DFT results

With HSE, we obtain for HfAgZn (P4/nmm) a density of states within about 0.2 eV of the Fermi level of 0.411 states/eV per atom.
Calculations on GaRh$_2$Ti (I4/mmm) with r²SCAN yield a density of 9.570 g/cm³, a mean distance to the nearest neighbour of 2.644 Å, a lattice constant a of 4.093 Å, a lattice constant c of 6.699 Å and a mean distance from the Ti site to its 12 nearest neighbours of 2.728 Å.
Calculations on AlGaPbTe$_4$ (P4/nbm) with r²SCAN yield an electron effective mass of 0.10 m_e.
With GGA-PBEsol, we obtain for MgYIr4 (F-43m) a volume of 17 Å³/atom.